formula & space group & method & result \\
\hline
monoclinic RaIn2I8 & No. 12 & r2SCAN+rVV10 & shortest In–I distance 2.72 Å; shortest Ra–I distance 3.52 Å \\
La2HgO2S2 & P42/nmc & DFT-r2SCAN & shortest La–O distance 2.36 Å; shortest Hg–S distance 2.60 Å \\
monoclinic BaAl2P2 & No. 11 & DFT-r2SCAN & shortest Al–P distance 2.40 Å; shortest Ba–P distance 3.15 Å \\
orthorhombic NbVMo2 & No. 51 & DFT-r2SCAN & shortest V–Mo distance 2.60 Å; shortest Nb–Mo distance 2.73 Å \\
rhombohedral Cs2Ni3InF12 & No. 166 & r2SCAN+U & shortest Ni–F distance 1.92 Å; shortest In–F distance 2.08 Å; shortest Cs–F distance 3.17 Å \\
Hf2ZrFe & Cmcm & DFT-r2SCAN & shortest Hf–Fe distance 2.60 Å; shortest Zr–Fe distance 2.70 Å \\
triclinic Li2FeSi4O10 & No. 2 & r2SCAN+U & shortest Si–O distance 1.58 Å; shortest Fe–O distance 1.97 Å; shortest Li–O distance 2.00 Å \\
orthorhombic Ca2Mg3In5 & No. 72 & DFT-r2SCAN & shortest Mg–In distance 2.75 Å; shortest Ca–In distance 3.43 Å \\